MoTe4W (space group Pm) by vdW-DF-cx -> heat of formation -0.16 eV per atom
BeNiP (space group F-43m) by DFT-r2SCAN -> heat of formation -0.44 eV per atom